gallium phosphide (No. 216), Si_Ga at the Ga core of the 90° Shockley partial dislocation, Burgers vector 1/6⟨112⟩, line along ⟨110⟩, glide plane (111), core structure: glide set, with the double-period reconstruction, one defect per 15.4 Å of line / HSE06 on r2SCAN geometries (remark: the same calculation in r2SCAN missed its lab check in Si; includes the potential of a charged line, which depends on the cell) / binding energy to the dislocation (positive if they attract, charge +1): 0.77 eV
silicon (No. 227), Co_Si at the 60° perfect dislocation, Burgers vector 1/2⟨110⟩, line along ⟨110⟩, glide plane (111), core structure: glide set, with a 5/7 ring and its core atoms paired along the line, one defect per 15.4 Å of line / r²SCAN (remark: this method missed its lab check; the clean dislocation would itself be charged) / binding energy to the dislocation (positive if they attract, Fermi level at mid-gap, charge 0 at the core and -1 in the bulk): 1.59 eV
germanium (No. 227), N dopant on the Ge lattice site at the Shockley partial with 30° between its line and Burgers vector, Burgers vector 1/6⟨112⟩, line along ⟨110⟩, glide plane (111), core structure: glide set, with its core atoms paired along the line, one defect per 16.1 Å of line / r²SCAN (remark: this method missed its lab check in Si; the core shifts or is rebuilt, so it depends on the defects' spacing) / binding energy to the dislocation (positive if they attract, charge -1): 1.18 eV / binding energy to the dislocation (positive if they attract, charge +1): 0.90 eV / binding energy to the dislocation (positive if they attract, charge 0): 1.05 eV
AlAs (F-43m), interstitial H at the Al core of the 30° Shockley partial, Burgers vector 1/6⟨112⟩, line along ⟨110⟩, glide plane (111), core structure: glide set, with its core atoms paired along the line, one defect per 16.1 Å of line / r²SCAN (remark: this method missed its lab check in Si; includes the potential of a charged line, which depends on the cell) / binding energy to the dislocation (positive if they attract, Fermi level at mid-gap, charge +1 at the core and -1 in the bulk): 2.08 eV / binding energy to the dislocation (positive if they attract, charge +1): 2.27 eV
gallium nitride (No. 186), Li substituting for Ga at an a-type threading edge dislocation (TED), Burgers vector 1/3⟨11-20⟩, line along [0001], glide plane (1-100), core structure: 5/7 ring, one defect per 10.4 Å of line / r²SCAN (remark: this method missed its lab check in Si) / binding energy to the dislocation (positive if they attract, Fermi level 1.14 eV above the valence band): 2.68 eV / binding energy to the dislocation (positive if they attract, Fermi level 1.99 eV above the valence band): 0.98 eV
gold (No. 225), Ru solute substituting for Au at the 60° dislocation with Burgers vector 1/2⟨110⟩, Burgers vector 1/2⟨110⟩, line along ⟨110⟩, glide plane (111), one defect per 8.7 Å of line / r2SCAN on PBEsol geometries (remark: this method missed its lab check in other metals; relaxed with another moment than this method's; only the best place tried, as it's hardly bound or is repelled) / binding energy to the dislocation (positive if they attract): 0.03 eV
boron arsenide (No. 216), interstitial O at the core of the 90° Shockley partial dislocation with As core atoms, Burgers vector 1/6⟨112⟩, line along ⟨110⟩, glide plane (111), core structure: glide set, with the double-period reconstruction, one defect per 13.5 Å of line / HSE06 on r2SCAN geometries (remark: the same calculation in r2SCAN missed its lab check in Si; the clean core has a lower form, which was corrected for; the core shifts or is rebuilt, so it depends on the defects' spacing) / binding energy to the dislocation (positive if they attract, charge 0): 2.17 eV
silicon carbide (No. 186), Na interstitial at a threading edge dislocation, 4H polytype, Burgers vector 1/3⟨11-20⟩, line along [0001], glide plane (1-100), lowest core structure found, one defect per 10.1 Å of line / r²SCAN (remark: this method missed its lab check in Si; the clean core has a lower form, which was corrected for; may not be converged with the cell's size; a better reconstructed core would probably bind less) / binding energy to the dislocation (positive if they attract, Fermi level 0.69 eV above the valence band): 5.35 eV / binding energy to the dislocation (positive if they attract, Fermi level 1.38 eV above the valence band): 6.20 eV
GaSb (F-43m), P on Sb's site at the Ga core of the 30° Shockley partial, Burgers vector 1/6⟨112⟩, line along ⟨110⟩, glide plane (111), core structure: glide set, with its core atoms paired along the line, one defect per 17.3 Å of line / r²SCAN (remark: this method missed its lab check in Si) / binding energy to the dislocation (positive if they attract, Fermi level 0.09 eV above the valence band): 0.20 eV / binding energy to the dislocation (positive if they attract, Fermi level 0.36 eV above the valence band): 0.20 eV
AlN (P63mc), Cr on Al's site at the threading mixed (a+c) dislocation, Burgers vector 1/3⟨11-23⟩, line along [0001], glide plane (1-100), lowest core structure found, one defect per 10.0 Å of line / r²SCAN (remark: this method missed its lab check in Si; may not be converged with the cell's size) / binding energy to the dislocation (positive if they attract, Fermi level 0.9 eV above the valence band): 1.04 eV / binding energy to the dislocation (positive if they attract, Fermi level 3.58 eV above the valence band): 2.13 eV
gallium arsenide (No. 216), Ga vacancy at the Ga-core Lomer dislocation, Burgers vector 1/2⟨110⟩, line along ⟨110⟩, glide plane (001), core structure: 5/7 ring, one defect per 16.0 Å of line / r²SCAN (remark: this method missed its lab check in Si; may be much too strong, as the cell's other dislocations add to the shear; the crystal between the cell's cores is strongly sheared; a neighbour fills the vacancy at the core or in the bulk) / binding energy to the dislocation (positive if they attract, charge 0): 1.28 eV
tungsten (No. 229), substitutional Y on the W site at the 1/2⟨111⟩ 71° mixed dislocation, Burgers vector 1/2⟨111⟩, line along ⟨111⟩, glide plane (110), one defect per 8.2 Å of line / RPBE on PBEsol geometries (remark: the same calculation in r2SCAN missed its lab check) / binding energy to the dislocation (positive if they attract): 1.66 eV
Ta (Im-3m), interstitial Cl at the 1/2⟨111⟩ 71° mixed dislocation, Burgers vector 1/2⟨111⟩, line along ⟨111⟩, glide plane (110), one defect per 8.5 Å of line / RPBE on PBEsol geometries (remark: the same calculation in r2SCAN missed its lab check) / binding energy to the dislocation (positive if they attract): 1.45 eV
indium phosphide (No. 216), O_P at the P core of the 90° Shockley partial dislocation, Burgers vector 1/6⟨112⟩, line along ⟨110⟩, glide plane (111), core structure: glide set, with the double-period reconstruction, one defect per 16.7 Å of line / HSE06 on r2SCAN geometries (remark: the same calculation in r2SCAN missed its lab check in Si; includes the potential of a charged line, which depends on the cell) / binding energy to the dislocation (positive if they attract, Fermi level at mid-gap, charge -1 at the core and +1 in the bulk): 1.13 eV / binding energy to the dislocation (positive if they attract, charge +1): 0.64 eV
zinc oxide (No. 186), V_O at the a-type TED, Burgers vector 1/3⟨11-20⟩, line along [0001], glide plane (1-100), core structure: 8 ring, one defect per 10.4 Å of line / r²SCAN (remark: this method missed its lab check in Si) / binding energy to the dislocation (positive if they attract, Fermi level 0.18 eV above the valence band): 1.93 eV / binding energy to the dislocation (positive if they attract, Fermi level 1.19 eV above the valence band): 1.36 eV
molybdenum (No. 229), Ga replacing Mo at a ⟨100⟩ dislocation of edge character, Burgers vector ⟨100⟩, line along ⟨011⟩, glide plane (011), one defect per 8.9 Å of line / GGA-PBEsol (remark: the same calculation in r2SCAN missed its lab check in other metals) / binding energy to the dislocation (positive if they attract): 1.20 eV
aluminum (No. 225), Nb solute substituting for Al at the edge dislocation with Burgers vector 1/2⟨110⟩, Burgers vector 1/2⟨110⟩, line along ⟨112⟩, glide plane (111), one defect per 9.8 Å of line / RPBE on PBEsol geometries (remark: the same calculation in r2SCAN missed its lab check; only the best place tried, as it's hardly bound or is repelled) / binding energy to the dislocation (positive if they attract): -0.04 eV
AlSb (F-43m), O on Sb's site at the Al core of the 90° Shockley partial, Burgers vector 1/6⟨112⟩, line along ⟨110⟩, glide plane (111), core structure: glide set, with the double-period reconstruction, one defect per 17.5 Å of line / dielectric-dependent r2SCAN hybrid on r2SCAN geometries (remark: the same calculation in r2SCAN missed its lab check in Si; the core shifts or is rebuilt, so it depends on the defects' spacing; includes the potential of a charged line, which depends on the cell) / binding energy to the dislocation (positive if they attract, Fermi level at mid-gap, charge +1 at the core and -1 in the bulk): 1.02 eV
aluminum phosphide (No. 216), interstitial Zn at the core of the 30° Shockley partial dislocation with P core atoms, Burgers vector 1/6⟨112⟩, line along ⟨110⟩, glide plane (111), core structure: glide set, with its core atoms paired along the line, one defect per 15.5 Å of line / HSE06 on r2SCAN geometries (remark: the same calculation in r2SCAN missed its lab check in Si) / binding energy to the dislocation (positive if they attract, Fermi level 1.08 eV above the valence band): 1.76 eV / binding energy to the dislocation (positive if they attract, Fermi level 1.72 eV above the valence band): 3.04 eV
zinc sulfide (No. 216), N_S at the S core of the 30° Shockley partial dislocation, Burgers vector 1/6⟨112⟩, line along ⟨110⟩, glide plane (111), core structure: glide set, unreconstructed, one defect per 15.2 Å of line / HSE06 on r2SCAN geometries (remark: the same calculation in r2SCAN missed its lab check in Si; includes the potential of a charged line, which depends on the cell) / binding energy to the dislocation (positive if they attract, Fermi level 1.42 eV above the valence band): 0.67 eV / binding energy to the dislocation (positive if they attract, Fermi level 3.14 eV above the valence band): -0.44 eV